Calculated properties

Crystal  Space group  Case  Functional  Remark  Result
a-ZrO2/a-Al2O3 stack  -  Zr atom (bonded to 6 O at 1.99 to 2.61 Å; 2.2 Å from the defect's centre; 0.6 Å into the amorphous ZrO2 from the interface) at an O vacancy (charge +2; 0.3 Å into the amorphous Al2O3 from the interface) in a stack  r²SCAN ΔSCF on HSE06 geometries  atoms' shifts narrowly missed their lab check; one small model of the interface; includes a wider rearrangement of the stack; atoms move off their sites; the defect has rebonded away from its first site; not converged with the cell's size  core-level Zr 3d binding-energy shift (relative to the same atom without the defect) 0.56 eV
m-ZrO2  -  substitutional Ir on the Zr site, charge -1, atom: Zr with 7 O at 2.05 to 2.31 Å, 3.7 Å from the defect  r²SCAN ΔSCF  such values missed their lab check, which had only other elements  core-level Zr 3d binding-energy shift (relative to the perfect crystal) -0.46 eV; initial-state part of the Zr 3d shift (relative to the perfect crystal) -0.37 eV; final-state (screening) part of the Zr 3d shift (relative to the perfect crystal) -0.09 eV
α-quartz SiO2  -  substitutional Zr on the Si site adjacent to Na in an interstitial position, charge +1, atom: Zr with 4 O at 1.92 to 1.98 Å, part of the defect  r²SCAN ΔSCF  such values missed their lab check, which had only other elements  core-level Zr 3d binding-energy shift (relative to Zr on Si's site at charge 0) 1.13 eV; initial-state part of the Zr 3d shift (relative to Zr on Si's site at charge 0) 1.17 eV; final-state (screening) part of the Zr 3d shift (relative to Zr on Si's site at charge 0) -0.04 eV
orthorhombic Hf0.5Zr0.5O2(100) film on an amorphous SiO2 substrate  -  Zr atom (bonded to 6 O at 2.00 to 2.73 Å; 1.8 Å from the defect's centre; 1.3 Å into the orthorhombic Hf0.5Zr0.5O2 from the interface) at an O vacancy (charge 0; 0.4 Å into the orthorhombic Hf0.5Zr0.5O2 from the interface) in a stack  HSE06 ΔSCF  atoms' shifts narrowly missed their lab check; one small model of the interface; the alloy is an ordered stand-in  core-level Zr 3d binding-energy shift (relative to the mean line inside the orthorhombic Hf0.5Zr0.5O2 without the defect) -1.88 eV
HfZrO4  Pc  vacancy of Zr next to interstitial H, polar orthorhombic phase, Hf and Zr in alternate (001) planes, charge -1, atom: Zr with 6 O at 2.00 to 2.27 Å, 3.7 Å from the defect  PBEsol ΔSCF on r²SCAN geometries  such values missed their lab check, which had only other elements  core-level Zr 3d binding-energy shift (relative to the perfect crystal) -0.07 eV
zircon (ZrSiO4)  -  H in an interstitial position, charge -1, atom: Zr with 8 O at 2.13 to 2.29 Å, 4.1 Å from the defect  r²SCAN ΔSCF  such values missed their lab check, which had only other elements  core-level Zr 3d binding-energy shift (relative to the perfect crystal) -0.55 eV; initial-state part of the Zr 3d shift (relative to the perfect crystal) -0.52 eV; final-state (screening) part of the Zr 3d shift (relative to the perfect crystal) -0.03 eV